Calculated properties

Calculations on Co2Pd3 (space group R-3m) with MEAM (force field) yield a lowest optical-branch frequency at the BZ center (negative for an imaginary mode) of 69.28 cm^-1.

Calculations on a neutral oxygen vacancy (V_O) (site 1 of 4) in MgZn6O7 (space group Imm2) (supercell size: 28 atoms, reference: pure elements) with r²SCAN+D3(BJ)-ATM yield a defect formation energy of 5.2 eV.

With optB86b-vdW+SOC, we obtain for NbRu2Fe (space group P4/mmm) an electronic density of states near the Fermi level (within about 0.2 eV) of 0.833 states/eV per atom, a largest local spin magnetic moment μ_spin of 2.990 Bohr magnetons and a largest absolute orbital contribution to an atom's magnetic moment of 0.071 Bohr magnetons.

Calculations on a neutral Au vacancy (site 3 of 3) in La2Au4InGa3 (space group P-4m2) (30-atom cell) with HISS yield an electronic density of states near the Fermi level (within about 0.4 eV) of 0.432 states/eV per atom.

With LDA, we obtain for an antimony dopant on a selenium site (Sb_Se) (next to 3 Cd and 1 Mg) in ordered Mg0.125Cd0.75Zn0.125Se (space group P-42m) (sublattice concentration 1/16) a calculated highest occupied to lowest unoccupied eigenvalue gap of 0.000 eV.

With r²SCAN+SOC, we obtain for a neutral platinum vacancy (V_Pt) in ScPtPd2 (space group P4/mmm) (supercell size: 32 atoms, reference: pure elements) (remark: doubtful: it includes the strain energy of another functional's geometry) a defect formation energy of 2.2 eV.

With MVS, we obtain for Ru substituting for Co (site 3 of 4) in Ir3Co4 (space group R3m) (25% Ru) an electronic density of states near the Fermi level (within about 0.4 eV) of 1.061 states/eV per atom, a near-E_F spin polarization of -30.19 %, a total spin magnetic moment of the cell of 6.324 Bohr magnetons and a largest local spin magnetic moment μ_spin of 1.987 Bohr magnetons.

With PBEsol, we obtain for a neutral Zr vacancy (13-fold site) in MgZr3Pt2PdIn2 (space group Cm) (27-atom cell) an electronic density of states near the Fermi level (within about 0.4 eV) of 0.604 states/eV per atom.

Calculations on a neutral Al-on-Mo antisite in TiNbMoAl5 (space group P4/mmm) (32-atom cell) with HSE06 yield an electronic density of states near the Fermi level (within about 0.4 eV) of 0.343 states/eV per atom.

With r²SCAN+rVV10, we obtain for a zinc dopant on a tantalum site (Zn_Ta) in D022 tantalum trialuminide (sublattice concentration 1/9) an electronic density of states near the Fermi level (within about 0.4 eV) of 0.214 states/eV per atom.

Calculations on ordered Mg0.2Zn0.8Rh (110) (space group P4/mmm) (8.5 Å thick film) with BLYP (remark: doubtful: it includes the strain energy of another functional's geometry) yield a surface energy γ of 1.2 J m⁻².

With optB86b-vdW, we obtain for La6AlBi (space group P4/mmm) an electronic density of states near the Fermi level (within about 0.4 eV) of 1.266 states/eV per atom.

Calculations on Pb substituting for In in Rb2KInF6 (space group I4/m) (1 in 4) with r²SCAN+rVV10 yield a total spin magnetic moment of the cell of 1 Bohr magnetons and a largest local spin magnetic moment μ_spin of 0.235 Bohr magnetons.

With r2SCAN, we obtain for Au3Ag2 (110) (space group P4/m) (4.5 Å thick film) a surface energy γ of 1.1 J m⁻².

With PBEsol, we obtain for a nickel dopant on a cobalt site (Ni_Co) (site 2 of 4) in Mn3Co7Pt2 (space group Pm) (sublattice concentration 1/14) (remark: doubtful) a length of lattice vector a of 5.075 Å, a lattice parameter b of 3.533 Å, a c-axis lattice parameter of 8.011 Å, a mean dopant-site bond length (CN = 12) of 2.524 Å and a volume change per atom of 0.358 %.

Calculations on CaHf2Ir2 (space group I4/mmm) with PET-OMat-S (machine-learned potential) yield a bulk elastic modulus of 115 GPa.